First-principles data

When gaseous Ir(C5Me5)(C2H4)2 (name: bis(ethylene)(pentamethylcyclopentadienyl)iridium) is calculated with ωB97M-V//ωB97X-D3(BJ) (remark: not checked against measurements; more diffuse functions might bind the anion more; the ion is at best metastable; a dipole-bound anion wouldn't show in this basis), the AEA is -0.80 eV.
When the Fe–Ta pair (neutral atoms, isolated) (lowest-lying state found, central collision (b = 0), energy in the centre-of-mass frame) is calculated with scalar-relativistic Hartree-Fock (remark: not checked against measurements), the minimum internuclear distance at a collision energy of 300 eV is 0.840 Å, the minimum internuclear distance at a collision energy of 1000 eV is 0.636 Å and the minimum internuclear distance at a collision energy of 3000 eV is 0.4606 Å.